DFT results

## RhSn2 (#225)
SevenNet-0 (machine-learned potential) results
formation energy per atom: -0.4 eV per atom

## gallium(II) oxide (GaO) (#71), (001) biaxial strain, ε_∥ = +4.5%, ε_⊥ = 0
PET-OMat-S (machine-learned potential) results
elastic strain energy: 40.51 meV per atom
mean in-plane stress σ_∥ (positive = tensile): 9.351 GPa

## Mg2Y (#139)
r²SCAN results
bulk modulus K: 42 GPa

## InGaB2N4 (#121)
PET-OMat-S (machine-learned potential) results
arithmetic mean of the Voigt and Reuss shear moduli: 133.9 GPa
polycrystalline Young's modulus (Hill): 333.4 GPa
stiffness matrix element C11: 336.6 GPa
stiffness matrix element C12: 144.1 GPa
stiffness matrix element C13: 147.6 GPa
stiffness matrix element C33: 421.0 GPa

## BeCd2SeTe2 (#44)
PBEsol results
lattice constant a: 4.199 angstrom
b-axis lattice constant: 4.256 angstrom
c: 18.59 angstrom
density: 5.676 g/cm³
mean distance to the closest neighbouring atom: 2.561 angstrom
average distance between Be and its 4 nearest neighbours: 2.420 angstrom

## ordered Zr0.5Ti0.5Te2 (#10), (100) biaxial strain, ε_∥ = +2.4%, ε_⊥ = 0
r²SCAN-L results
density of states within about 0.2 eV of the Fermi energy: 0.353 states/eV per atom

## Cu3Au-type Ni3In, +1% strain applied along the [110] axis
r²SCAN+rVV10 results
magnetic moment: 0.2 μB/atom

## L21 NbNi2Ga
PET-OMat-S (machine-learned potential) results
mean atomic volume: 13 Å3/atom

## KAlSe2 (R-3m)
r²SCAN results
hole conductivity effective mass (directional harmonic mean): 0.570 m₀

## LaAgMgIn4 (#123)
r²SCAN results
mean atomic volume: 25 Å3/atom

## Au5GaSb (#123)
LDA results
density of states within about 0.2 eV of the Fermi energy: 0.260 states/eV per atom

## CrRh4CuGa2 (P4/mmm)
r²SCAN results
density of states within about 0.4 eV of the Fermi energy: 0.503 states/eV per atom
maximum local spin moment: 2.711 μB

## RbKPtH2 (#160)
LDA results
mean atomic volume: 24 Å3/atom

## FeNi2Te4 (#12), P = 10 GPa
rev-vdW-DF2 results
density of states within about 0.2 eV of the Fermi energy: 0.770 states/eV per atom

## Ti4WC4 (I4/m)
PBEsol results
formation energy per atom: -0.8 eV per atom

## K2RhO2F (#164)
r²SCAN results
ε_s: 8

## ZrTaNb (P3m1)
HSE06 results
density of states within about 0.2 eV of the Fermi energy: 1.034 states/eV per atom
mean carrier speed at the Fermi energy: 3.296 10⁵ m/s

## CsGaPH (P3m1)
r²SCAN+D4 results
formation energy per atom: -0.4 eV per atom

## KAgC2 (P4/mmm), -1.5% biaxial strain in the (110) plane
r²SCAN results
computed lowest direct bandgap: 2.686 eV

## K2HfF4BrCl (#8)
vdW-DF3-opt1 results
electron effective mass m*: 3.07 m₀

## ordered Si0.5Ge2.5N4 (#9)
vdW-DF2 results
remark: doubtful: it includes the strain energy of another functional's geometry
formation energy per atom: 0.0 eV per atom

## Zn2SeTe (P3m1)
r²SCAN results
electron effective mass m*: 0.13 m₀

## Ga3AlSb2PN (Pm)
WC results
formation energy per atom: -0.2 eV per atom

## LaAgPb (#186)
PBEsol results
mean atomic volume: 26 Å3/atom